formula & space group & theory & remark & energy of mixing ΔE$_{mix}$ (reference states: La$_2$CdO$_2$ and La$_2$NiO$_2$, both in space group I4/mmm) [meV/atom] \\
\hline
La4CdNiO4 & Cmmm & DFT-HSE06 & doubtful: the cell and its end members may not have kept one structure & 20.06 \\